Within LDA, a cobalt substitutional on copper (CoCu) in InCuSiTe4 [I-4] (1 out of 5) (remark: doubtful) is found to have a calculated largest energy gap near the Fermi level of 0.497 eV. Within PET-OMAD-S+D3(BJ) (machine-learned potential), ordered Cs0.2K0.8H [C2/m] is found to have a V/N of 22.1 Å^3/atom. Within SevenNet-l3i5 (machine-learned potential), an aluminum substitutional on gallium (AlGa) in Ga2Pd9Ta [P4/mmm] (1 out of 8) is found to have a substitution energy of -0.61 eV. A neutral scandium vacancy (VSc) (site 1 of 4) in InSc4Y3N8 [Cm] (32 atoms per supercell, pure elements as reference) was studied in PBEsol (remark: doubtful), where its formation energy equals 9.35 eV. Within PBEsol, the (10-10) AlCu3La2 surface [P6_3/mmc] (t_film = 4.8 Å) is found to have a work function of 2.53 eV. A neutral sulfur vacancy (VS) in lenaite (silver iron sulfide) (calculated in a cell of 40 atoms) was studied in r2SCAN, where its total spin magnetic moment of the cell equals 0.000 μB and its maximum spin magnetic moment on a single atom equals 3.509 μB. Within HSE06, a phosphorus substitutional on nitrogen (PN) (next to 4 Al) in ordered Sc0.25Al0.75N [Amm2] (1 out of 32) is found to have an a of 3.192 Å, a lattice constant b of 6.431 Å, a c-axis length of 9.055 Å, an average of the 4 shortest interatomic distances from the doping site of 2.273 Å and a volumetric strain based on volume per atom of 2.091 %. BaSr4Nb4O15 [P3m1] was studied in r2SCAN, where its directionally averaged hole effective mass (harmonic mean) equals 1.488 mₑ. The (001) surface of Ag2S [P212121] (10.6 Å film) was studied in r2SCAN, where its ionization potential (IP) equals 5.54 eV. A neutral Zn-on-Cd antisite (site 1 of 3) in Cd3Zn2S4Te [Imm2] (30-atom cell) was studied in M06-HF, where its calculated largest energy gap near the Fermi level equals 6.193 eV and its calculated energy gap between occupied and unoccupied states equals 6.193 eV. Within PBEsol, a neutral oxygen vacancy (Vac_O) (site 2 of 2) in VCa5O6 [C2/m] (calculated in a cell of 36 atoms) (remark: not the ground state) is found to have a total spin magnetic moment of the cell of 9 μB and a maximum spin magnetic moment on a single atom of 2.309 μB. Within r2SCAN, the (001) surface of Ag2Al [C2/c] (9.2 Å film) is found to have a surface formation energy of 0.89 J/m2. Within r2SCAN+D3(BJ)-ATM, RuTi6Si11 [P1] (far configuration) is found to have a density of electronic states g(E) within roughly 0.4 eV on either side of the Fermi level of 0.452 states/eV per atom and a pair binding energy (negative = bound) of -0.245 eV. Within PBEsol+DMFT, a neutral nickel vacancy (VNi) in nickel arsenic sulfide [P2_13] (calculated in a cell of 24 atoms) is found to have a highest long-lived on-site d-electron moment in the paramagnetic (PM) phase of 0.161 μB and a highest instantaneous on-site magnetic moment of the d electrons of 1.057 μB. Within rev-vdW-DF2, a sheet of β-InSe [P63/mmc] (2 layers) is found to have an ionization potential (IP) of 5.86 eV. Within BEEF-vdW, Ni5PdCo2 [Pbam] is found to have a density of electronic states g(E) within roughly 0.4 eV on either side of the Fermi level of 1.359 states/eV per atom, a spin polarization around the Fermi energy of -76.53 % and a maximum spin magnetic moment on a single atom of 1.743 μB. Within PBEsol, AlGa2InO6 [C2/c] is found to have a G_Hill of 72.95 GPa, a VRH Young's modulus of 191.8 GPa, a Poisson's ratio (Voigt–Reuss–Hill average) of 0.314, a longitudinal sound velocity vl (polycrystalline) of 6.892 km s⁻¹ and a polycrystalline transverse sound velocity of 3.587 km s⁻¹. Within PBEsol, Ga5IrTi [P4/mmm] is found to have a density of electronic states g(E) within roughly 0.4 eV on either side of the Fermi level of 0.467 states/eV per atom. Within r2SCAN+SOC, a neutral Pt-on-Pd antisite (site 2 of 7) in PtPd14Bi [Amm2] (32-atom cell) is found to have a density of electronic states g(E) within roughly 0.4 eV on either side of the Fermi level of 1.398 states/eV per atom. Within PBEsol, the (010) Rh2Cr surface [Cmcm] (t_film = 13.7 Å) is found to have a density of electronic states g(E) within roughly 0.2 eV on either side of the Fermi level of 1.326 states/eV per atom. K2CdGeO4 [I-4] was studied in HSE06, where its V/N equals 17.0 Å^3/atom. Within WC, Sc8FeRu3Pd4 [I4/mmm] (remark: doubtful) is found to have a density of electronic states g(E) within roughly 0.4 eV on either side of the Fermi level of 0.390 states/eV per atom. Within vdW-DF-cx, a neutral silicon vacancy (VSi) in Cu2BaSi [R-3m] (32 atoms per supercell, pure elements as reference) (remark: doubtful: it includes the strain energy of another functional's geometry) is found to have a formation energy of 2.71 eV. Within PBEsol, Ga6InN4Sb3 [Cm] is found to have a V/N of 18.1 Å^3/atom. A neutral fluorine vacancy (VF) in potassium tetrafluorobromate [I4/mcm] (calculated in a cell of 24 atoms) was studied in TASK, where its total spin magnetic moment of the cell equals 1 μB and its maximum spin magnetic moment on a single atom equals 0.443 μB. Within r2SCAN+SOC, the (11-20) surface of TaWCN [P-6m2] (5.8 Å film) is found to have a density of electronic states g(E) within roughly 0.2 eV on either side of the Fermi level of 0.520 states/eV per atom. Within r2SCAN+rVV10, the (11-20) RhKSe2 surface [P-3m1] (t_film = 9.6 Å) is found to have a calculated minimum vertical band gap of 0.402 eV. Within SevenNet-0 (machine-learned potential), the (100) Cu2PtFe surface [I-4m2] (t_film = 5.5 Å) is found to have a surface formation energy of 1.66 J/m2. Within MS-B86bl, a germanium substitutional on gallium (GeGa) in GaIn2As2Sb [P-3m1] (1 out of 4) is found to have a density of electronic states g(E) within roughly 0.4 eV on either side of the Fermi level of 0.467 states/eV per atom. A neutral Rh vacancy (13-fold site) in LaRh6In5 [Cmmm] (36-atom cell) was studied in r2SCAN, where its density of electronic states g(E) within roughly 0.4 eV on either side of the Fermi level equals 0.404 states/eV per atom. Within HSE12s, I substituting for Se in Cu3PSe4 [P-43m] (1 in 16) is found to have a density of electronic states g(E) within roughly 0.4 eV on either side of the Fermi level of 0.225 states/eV per atom. Within LAK, the (111) surface of Rb2PdI6 [Fm-3m] (6.4 Å film) is found to have an E_vac − E_CBM of 5.07 eV.